Computed values

With hybrid DFT (HSE06), we obtain for Ca$_{3}$Nb$_{2}$O$_{8}$ (R-3m) a minimum optical phonon frequency ω$_{min}$ at the Γ point (imaginary modes negative) of -69.49 cm^-1.
With WC, we obtain for NiSn (P6$_{3}$/mmc) (-0.75% [0001] uniaxial strain) a minimum optical phonon frequency ω$_{min}$ at the Γ point (imaginary modes negative) of 145.7 cm^-1.
With PET-OMat-S (machine-learned potential), we obtain for BeCdGe2Bi4 (I-4) a minimum optical phonon frequency ω$_{min}$ at the Γ point (imaginary modes negative) of 29.97 cm^-1.
With DFT (r2SCAN), we obtain for Rb$_{2}$PdS$_{2}$ (Immm) (+1% strain along [100], no Poisson relaxation) a minimum optical phonon frequency ω$_{min}$ at the Γ point (imaginary modes negative) of 56.99 cm^-1, a ⟨ε$_{∞}$⟩ of 5.119 and an isotropically averaged refractive index n(λ → ∞) of 2.262.
Calculations on MoP$_{2}$ (C2/m) (ε$_{biax}$ = +3% in the (001) plane) with PET-OMat-S (machine-learned potential) yield a minimum optical phonon frequency ω$_{min}$ at the Γ point (imaginary modes negative) of 164.5 cm^-1.
Calculations on Rh$_{3}$CuGa$_{2}$ (P-3m1) with PET-OMat-S (machine-learned potential) yield a minimum optical phonon frequency ω$_{min}$ at the Γ point (imaginary modes negative) of 122.7 cm^-1.
Calculations on Ba$_{2}$LaBiO$_{6}$ (R-3) with MACE-MPA-0 (machine-learned potential) yield a minimum optical phonon frequency ω$_{min}$ at the Γ point (imaginary modes negative) of 37.67 cm^-1.
Calculations on BiP$_{3}$O$_{4}$F$_{4}$ (P1) with HSE06+D3(BJ) yield a minimum optical phonon frequency ω$_{min}$ at the Γ point (imaginary modes negative) of 49.77 cm^-1.
With PET-MAD-S 1.6 (machine-learned potential), we obtain for Ag$_{2}$ZnSiO$_{4}$ (Pc) (ε$_{biax}$ = +1.5% in the (001) plane) a minimum optical phonon frequency ω$_{min}$ at the Γ point (imaginary modes negative) of 42.50 cm^-1.
With rev-vdW-DF2, we obtain for SbSeBr (R3m) a minimum optical phonon frequency ω$_{min}$ at the Γ point (imaginary modes negative) of 78.98 cm^-1.
With DFT (PBEsol), we obtain for Hf$_{4}$InPtN$_{2}$ (P-6m2) a minimum optical phonon frequency ω$_{min}$ at the Γ point (imaginary modes negative) of 49.57 cm^-1.
Calculations on Mg2AgAlSe4 (I-42m) with hybrid DFT (HSE06) yield a minimum optical phonon frequency ω$_{min}$ at the Γ point (imaginary modes negative) of 49.57 cm^-1.
With rVV10, we obtain for Hf$_{3}$Se$_{2}$ (I4/mmm) (+1.5% [110] uniaxial strain) a minimum optical phonon frequency ω$_{min}$ at the Γ point (imaginary modes negative) of 67.91 cm^-1.
Calculations on CsNS$_{3}$ (R3m) (lattice parameters set to FrNS$_{3}$ values) with PET-MAD-S 1.6 (machine-learned potential) yield a minimum optical phonon frequency ω$_{min}$ at the Γ point (imaginary modes negative) of 57.79 cm^-1.
With DFT (PBEsol), we obtain for PdNi$_{3}$Si$_{2}$ (P4mm) a minimum optical phonon frequency ω$_{min}$ at the Γ point (imaginary modes negative) of 123.6 cm^-1, a 300 K lattice-scattering resistivity in the basal plane of 12.65 micro-ohm cm, a phonon-limited electrical resistivity ρ$_{c}$ at 300 K of 14.75 micro-ohm cm, a λ of 0.142 and an electronic MFP λ$_{e}$ (T = 300 K) of 21.26 nm.
With DFT (r2SCAN), we obtain for Nb$_{2}$CSi (P6$_{3}$/mmc) a minimum optical phonon frequency ω$_{min}$ at the Γ point (imaginary modes negative) of 113.6 cm^-1.
With hybrid DFT (HSE06), we obtain for WRuCoIr (Pmmm) a minimum optical phonon frequency ω$_{min}$ at the Γ point (imaginary modes negative) of 93.09 cm^-1.
Calculations on orthorhombic Sb2Se3 (Pnma) (+2% uniaxial strain along [001], other dimensions held) with HSE06+D3 yield a minimum optical phonon frequency ω$_{min}$ at the Γ point (imaginary modes negative) of 14.27 cm^-1.
Calculations on LaPtCu$_{2}$ (R3m) (lattice parameters set to LaNiCu$_{2}$ values) with hybrid DFT (HSE06) yield a minimum optical phonon frequency ω$_{min}$ at the Γ point (imaginary modes negative) of 88.58 cm^-1.
With DFT (PBEsol), we obtain for NiAuAgIn$_{2}$ (P3m1) a minimum optical phonon frequency ω$_{min}$ at the Γ point (imaginary modes negative) of 61.99 cm^-1.
With DFT (PBEsol), we obtain for In$_{3}$Al$_{2}$P$_{4}$Sb (Imm2) a minimum optical phonon frequency ω$_{min}$ at the Γ point (imaginary modes negative) of 40.39 cm^-1.
Calculations on InGa$_{3}$As$_{4}$ (Pmm2) (ε$_{biax}$ = +1% in the (010) plane) with GFN1-xTB (tight binding) yield a minimum optical phonon frequency ω$_{min}$ at the Γ point (imaginary modes negative) of 39.57 cm^-1.
Calculations on AlBNP (Pmm2) (under biaxial strain of -3% in the (010) plane, other dimensions fixed) with CHGNet 0.3.0 (machine-learned potential) (remark: doubtful: it relaxed to a cell whose proportions differ from the given one's by over 8%) yield a minimum optical phonon frequency ω$_{min}$ at the Γ point (imaginary modes negative) of 117.8 cm^-1.
With SevenNet-l3i5 (machine-learned potential), we obtain for MgLaIr$_{2}$Ge$_{2}$ (P-3m1) a minimum optical phonon frequency ω$_{min}$ at the Γ point (imaginary modes negative) of 75.49 cm^-1.